dissociation of adsorbed CHNH$_2$ into adsorbed NH$_2$ and adsorbed CH on the Ru/Si-terminated (110) surface of CsCl-type RuSi
functional: harmonic transition-state theory on RPBE//rev-vdW-DF2
log10 of the forward rate constant in s⁻¹ (200 °C): -3.8
log10 of the forward rate constant in s⁻¹ (300 °C): -1.0
log10 of the forward rate constant in s⁻¹ (400 °C): 0.9
log10 of the backward rate constant in s⁻¹ (300 °C, per site at unit coverages): 2.6

the reaction Ti(CH3)* + H* → Ti* + CH4* on Si-terminated TiSi(210) (axes b < c < a)
functional: harmonic transition-state theory on RPBE//rev-vdW-DF2
remark: the saddle is only one stage's, and another may be higher; DFT didn't follow the whole path
log10 of the forward rate constant in s⁻¹ (200 °C, per site at unit coverages): 9.9
log10 of the forward rate constant in s⁻¹ (300 °C, per site at unit coverages): 10.5
log10 of the forward rate constant in s⁻¹ (400 °C, per site at unit coverages): 11.0
log10 of the backward rate constant in s⁻¹ (300 °C, per site at unit coverages): 10.9

N(CH$_3$)$_2$ detachment step on Al–Sc-terminated Al$_3$Sc(111) (Al(N(CH$_3$)$_2$)2(acac)* → Al(N(CH$_3$)$_2$)(acac)* + N(CH$_3$)$_2$*), acac: acetylacetonate
functional: harmonic transition-state theory on r²SCAN+rVV10//rev-vdW-DF2
remark: the same calculation in rev-vdW-DF2 missed its lab check on barriers
log10 of the forward rate constant in s⁻¹ (200 °C): 2.9
log10 of the forward rate constant in s⁻¹ (300 °C): 4.8
log10 of the forward rate constant in s⁻¹ (400 °C): 6.1
log10 of the backward rate constant in s⁻¹ (300 °C, per site at unit coverages): 4.4
log10 of the reaction probability per collision from the gas (300 °C): 0.0

the reaction Al(CH3CH(CH2)CH3)(dmap)* → Al(dmap)* + CH3CH(CH2)CH3* on Al-terminated θ-CuAl2(001), dmap: 1-dimethylamino-2-propoxide
functional: harmonic transition-state theory on optB88-vdW//rev-vdW-DF2
remark: the same calculation in rev-vdW-DF2 missed its lab check on barriers
log10 of the forward rate constant in s⁻¹ (200 °C): 5.2
log10 of the forward rate constant in s⁻¹ (300 °C): 6.5
log10 of the forward rate constant in s⁻¹ (400 °C): 7.4
log10 of the backward rate constant in s⁻¹ (300 °C, per site at unit coverages): 9.1

reaction Ru(cymene)(tmm)* → Ru(cyclo[C(CH(CH3)2)CHCHC(CH2)CHCH])(tmm)* + H* on Ru(0001), cymene: p-cymene, tmm: trimethylenemethane
functional: harmonic transition-state theory on optB88-vdW//rev-vdW-DF2
remark: the same calculation in rev-vdW-DF2 missed its lab check on barriers
log10 of the forward rate constant in s⁻¹ (200 °C): 9.8
log10 of the forward rate constant in s⁻¹ (300 °C): 10.4
log10 of the forward rate constant in s⁻¹ (400 °C): 10.8
log10 of the backward rate constant in s⁻¹ (300 °C, per site at unit coverages): -16.7
log10 of the reaction probability per collision from the gas (300 °C): 0.0

SiHF$_3$* → SiHF$_2$* + F* on the Si-terminated C54-TiSi$_2$(111) surface
functional: harmonic transition-state theory on rev-vdW-DF2
remark: this method missed its lab check on barriers; a pose with a barely broken bond is lower; a lower path, on which other bonds change too, may exist
log10 of the forward rate constant in s⁻¹ (200 °C): 0.2
log10 of the forward rate constant in s⁻¹ (300 °C): 2.3
log10 of the forward rate constant in s⁻¹ (400 °C): 3.7

RhH(CO)$_2$* + H* → Rh(CO)$_2$* + H$_2$* step on the (110) surface of RhAl with mixed Al/Rh termination
functional: harmonic transition-state theory on r²SCAN+rVV10//rev-vdW-DF2
remark: the same calculation in rev-vdW-DF2 missed its lab check on barriers
log10 of the forward rate constant in s⁻¹ (200 °C, per site at unit coverages): -9.7
log10 of the forward rate constant in s⁻¹ (300 °C, per site at unit coverages): -5.4
log10 of the forward rate constant in s⁻¹ (400 °C, per site at unit coverages): -2.3
log10 of the backward rate constant in s⁻¹ (300 °C, per site at unit coverages): -5.2

elementary step OSiO* + * → SiO* + O* on Al$_3$Ti(110) with Al termination
functional: harmonic transition-state theory on optB88-vdW//rev-vdW-DF2
remark: the same calculation in rev-vdW-DF2 missed its lab check on barriers; the surface itself rearranges
log10 of the forward rate constant in s⁻¹ (200 °C): 10.1
log10 of the forward rate constant in s⁻¹ (300 °C): 10.7
log10 of the forward rate constant in s⁻¹ (400 °C): 11.1

the reaction Al(CH3CH(CH2)CH3)* + H* → Al* + CH3CH(CH3)CH3* on Al-terminated RuAl(100)
functional: harmonic transition-state theory on RPBE//rev-vdW-DF2
remark: a lower minimum lies just before the saddle
log10 of the forward rate constant in s⁻¹ (200 °C, per site at unit coverages): -0.1
log10 of the forward rate constant in s⁻¹ (300 °C, per site at unit coverages): 2.2
log10 of the forward rate constant in s⁻¹ (400 °C, per site at unit coverages): 3.9

decomposition of chemisorbed or physisorbed HCO to surface-bound CH and O on Al/Co-terminated CoAl(110)
functional: harmonic transition-state theory on rev-vdW-DF2
remark: this method missed its lab check on barriers
log10 of the forward rate constant in s⁻¹ (200 °C): 8.3
log10 of the forward rate constant in s⁻¹ (300 °C): 9.1
log10 of the forward rate constant in s⁻¹ (400 °C): 9.7
log10 of the backward rate constant in s⁻¹ (300 °C, per site at unit coverages): 2.2

reaction acac* + HI* → Hacac* + I* on Mo(110), Hacac: acetylacetone (enol), acac: acetylacetonate
functional: harmonic transition-state theory on r²SCAN+rVV10//rev-vdW-DF2
remark: the same calculation in rev-vdW-DF2 missed its lab check on barriers
log10 of the forward rate constant in s⁻¹ (200 °C, per site at unit coverages): 11.4
log10 of the forward rate constant in s⁻¹ (300 °C, per site at unit coverages): 11.5
log10 of the forward rate constant in s⁻¹ (400 °C, per site at unit coverages): 11.6
log10 of the backward rate constant in s⁻¹ (300 °C, per site at unit coverages): 1.4

the reaction cyclo[CH(SiCl3)CHCHCHCH]* → (Cp)* + SiCl3* on Co/Si-terminated CoSi2(110)
functional: harmonic transition-state theory on rev-vdW-DF2
remark: this method missed its lab check on barriers
log10 of the forward rate constant in s⁻¹ (200 °C): -2.8
log10 of the forward rate constant in s⁻¹ (300 °C): 0.3
log10 of the forward rate constant in s⁻¹ (400 °C): 2.5
log10 of the backward rate constant in s⁻¹ (300 °C, per site at unit coverages): -4.1
log10 of the reaction probability per collision from the gas (300 °C): -6.0

CHNH* dissociation into CH* and NH* on the N/Ti-terminated TiN(100) surface
functional: harmonic transition-state theory on optB88-vdW//rev-vdW-DF2
remark: the same calculation in rev-vdW-DF2 missed its lab check on barriers
log10 of the forward rate constant in s⁻¹ (200 °C): -5.2
log10 of the forward rate constant in s⁻¹ (300 °C): -2.0
log10 of the forward rate constant in s⁻¹ (400 °C): 0.2
log10 of the backward rate constant in s⁻¹ (300 °C, per site at unit coverages): 7.2

reaction chain-C6* → 2 CCC* on Ni-terminated δ-Ni2Si(100) (axes b < a < c), chain-C6: a chain of bare carbon atoms
functional: harmonic transition-state theory on rev-vdW-DF2
remark: this method missed its lab check on barriers; the surface itself rearranges; a much lower path may exist
log10 of the forward rate constant in s⁻¹ (200 °C): -8.2
log10 of the forward rate constant in s⁻¹ (300 °C): -4.7
log10 of the forward rate constant in s⁻¹ (400 °C): -2.2
log10 of the backward rate constant in s⁻¹ (300 °C, per site at unit coverages): 6.6

elementary step OSiO* + * → SiO* + O* on TaSi$_2$(10$\bar{1}$2) with Si termination
functional: harmonic transition-state theory on rev-vdW-DF2
remark: this method missed its lab check on barriers
log10 of the forward rate constant in s⁻¹ (200 °C): 7.5
log10 of the forward rate constant in s⁻¹ (300 °C): 8.4
log10 of the forward rate constant in s⁻¹ (400 °C): 9.1

CH$_3$NC(CH$_3$)NC* dissociation into CH$_3$CNCH$_3$* and CN* on the Al/Ni-terminated NiAl(110) surface
functional: harmonic transition-state theory on RPBE//rev-vdW-DF2
log10 of the forward rate constant in s⁻¹ (200 °C): 0.6
log10 of the forward rate constant in s⁻¹ (300 °C): 2.7
log10 of the forward rate constant in s⁻¹ (400 °C): 4.2
log10 of the backward rate constant in s⁻¹ (300 °C, per site at unit coverages): 7.0